crystal; symmetry; case; method; WGP extinction ratio at 248 nm [dB]; wire-grid polarizer transmittance at 248 nm [%]
rhombohedral MgCa4Sr5Te10; R-3m, #166; gap: HSE06, wavelength: 248, period: 100, width: 27, height: 150; Meep, on r2SCAN with the gap of HSE06; 49.6; 50